Simulation summary

DFT-r2SCAN gives a Ga atom (bonded to 4 O at 1.84 to 1.87 Å) in amorphous In-Ga oxide (In:Ga = 1:1) (defect-free, quenched sample 5) (remark: such values missed their lab check; a learned potential made the glass) a ⁷¹Ga NMR quadrupolar coupling parameter C_Q of -18.9 MHz and an electric-field-gradient (EFG) asymmetry η of 0.32. HSE06 on r²SCAN geometries gives a Ga atom (bonded to 4 O at 1.87 to 1.94 Å) in non-crystalline In–Ga–Zn oxide with [In]:[Ga]:[Zn] = 2:1:3 (defect-free, quenched sample 4) (remark: such values missed their lab check; a learned potential made the glass) a ⁷¹Ga NMR quadrupolar coupling parameter C_Q of 18.4 MHz. DFT-r2SCAN gives a Ga atom (bonded to 4 O; 3.51 Å from the defect) at an O vacancy holding two H (charge 0; as two H on metals; the missing O was bonded to 2 Ga and 2 Zn; nearest metals Zn at 1.7 Å, Ga at 2.0 Å, Ga at 2.2 Å, Zn at 2.4 Å and Zn at 3.5 Å) in amorphous Ga-Zn oxide (Ga:Zn = 2:1) (remark: such values missed their lab check; a learned potential made the glass) a ⁷¹Ga NMR quadrupolar coupling parameter C_Q of -12.0 MHz and an electric-field-gradient (EFG) asymmetry η of 0.69. LAK on r²SCAN geometries gives a Ga atom (bonded to 4 O and 1 H; to 4 O without the defect; 1.81 Å from the defect) at interstitial H (charge -1; as H on metal; nearest metals Ga at 1.7 Å, Ga at 1.8 Å, Ga at 2.8 Å, Ga at 3.0 Å and Ga at 3.6 Å) in amorphous Ga-Zn oxide (Ga:Zn = 5:1) (remark: such values missed their lab check; a learned potential made the glass; usually not the lowest form at this charge; includes a lasting rearrangement of the glass; the sign means little, as η is near 1) a ⁷¹Ga NMR quadrupolar coupling parameter C_Q of 14.8 MHz. DFT-r2SCAN predicts that a Ga atom (bonded to 4 O; 3.41 Å from the defect) at interstitial H (charge -1; as a hydroxyl; nearest metals Zn at 2.5 Å, Zn at 2.6 Å, In at 2.7 Å, In at 2.8 Å and In at 3.1 Å) in non-crystalline In–Ga–Zn oxide with [In]:[Ga]:[Zn] = 1:3:6 (remark: such values missed their lab check; a learned potential made the glass; metals trap two of the electrons, and in HSE06 such forms are almost never as stable as charge +1) has a ⁷¹Ga NMR quadrupolar coupling parameter C_Q of -22.0 MHz and an electric-field-gradient (EFG) asymmetry η of 0.56. HSE06 on r²SCAN geometries gives a Ga atom (bonded to 5 O; 3.62 Å from the defect) at interstitial H (charge -1; as H on metal; nearest metals Ga at 1.7 Å, Ga at 1.8 Å, Ga at 2.6 Å, Ga at 2.9 Å and Ga at 3.2 Å) in amorphous Ga2O3 (remark: such values missed their lab check; a learned potential made the glass; usually not the lowest form at this charge) a ⁷¹Ga NMR quadrupolar coupling parameter C_Q of 20.3 MHz. DFT-r2SCAN gives a Ga atom (bonded to 4 O; 2.30 Å from the defect) at an O vacancy with one H 3.7 Å away (charge -1; as H on metal; the missing O was bonded to 2 Ga and 1 Zn; the metals nearest to the vacant site are Zn at 1.4 Å, In at 1.9 Å, Zn at 2.3 Å, Ga at 3.0 Å and Zn at 3.3 Å) in non-crystalline In–Ga–Zn oxide with [In]:[Ga]:[Zn] = 1:1:2 (remark: such values missed their lab check; a learned potential made the glass; metals trap two of the electrons, and in HSE06 such forms are almost never as stable as charge +1) a ⁷¹Ga NMR quadrupolar coupling parameter C_Q of 21.9 MHz and an electric-field-gradient (EFG) asymmetry η of 0.25. HSE06 on r²SCAN geometries predicts that a Ga atom (bonded to 4 O; 2.40 Å from the defect) at interstitial H (charge -1; as H on metal; nearest metals Ga at 1.6 Å, Ga at 2.4 Å, Zn at 3.0 Å, Zn at 3.2 Å and Zn at 3.3 Å) in amorphous Ga-Zn-O with Ga:Zn = 1:2 (remark: such values missed their lab check; a learned potential made the glass; usually not the lowest form at this charge; includes a lasting rearrangement of the glass) has a ⁷¹Ga NMR quadrupolar coupling parameter C_Q of 20.5 MHz. DFT-r2SCAN predicts that a Ga atom (bonded to 5 O at 1.86 to 2.03 Å) in amorphous In-Ga-O with In:Ga = 3:1 (defect-free, quenched sample 7) (remark: such values missed their lab check; a learned potential made the glass) has a ⁷¹Ga NMR quadrupolar coupling parameter C_Q of 24.1 MHz and an electric-field-gradient (EFG) asymmetry η of 0.56. DFT-r2SCAN predicts that a Ga atom (bonded to 4 O and 1 H; to 5 O without the defect; 1.87 Å from the defect) at an O vacancy holding two H (charge 0; as two H on metals; the missing O was bonded to 3 In and 1 Ga; nearest metals In at 2.1 Å, Ga at 2.2 Å, In at 2.4 Å, In at 2.4 Å and Ga at 3.7 Å) in non-crystalline In–Ga–Zn oxide with [In]:[Ga]:[Zn] = 3:2:1 (remark: such values missed their lab check; a learned potential made the glass) has a ⁷¹Ga NMR quadrupolar coupling parameter C_Q of 19.5 MHz and an electric-field-gradient (EFG) asymmetry η of 0.46. HSE06 on r²SCAN geometries gives a Ga atom (with a share of the trapped electrons; neighbours O at 1.85, 1.88 and 1.88 Å; nearest metal In at 2.54 Å; 2.83 Å from the defect) at an O vacancy holding one H (charge -1; as H on metal; the missing O was bonded to 3 In and 1 Ga; nearest metals Ga at 1.8 Å, In at 2.2 Å, In at 2.4 Å, In at 2.7 Å and Ga at 2.8 Å) in amorphous In-Ga-O with In:Ga = 1:2 (remark: such values missed their lab check; a learned potential made the glass; metals trap two of the electrons, and in HSE06 such forms are almost never as stable as charge +1; includes a lasting rearrangement of the glass) a ⁷¹Ga NMR quadrupolar coupling parameter C_Q of -13.9 MHz and an electric-field-gradient (EFG) asymmetry η of 0.69. HSE06 on r²SCAN geometries gives a Ga atom (bonded to 5 O; to 4 O without the defect; 3.83 Å from the defect) at an O vacancy with one H 2.5 Å away (charge -1; as H on metal; the missing O was bonded to 1 Ga and 3 Zn; the metals nearest to the vacant site are Ga at 1.6 Å, Zn at 1.6 Å, Zn at 1.7 Å, Zn at 2.5 Å and Ga at 3.2 Å) in amorphous Ga-Zn-O with Ga:Zn = 1:5 (remark: such values missed their lab check; a learned potential made the glass; metals trap two of the electrons, and in HSE06 such forms are almost never as stable as charge +1; the sign means little, as η is near 1) a ⁷¹Ga NMR quadrupolar coupling parameter C_Q of -6.7 MHz.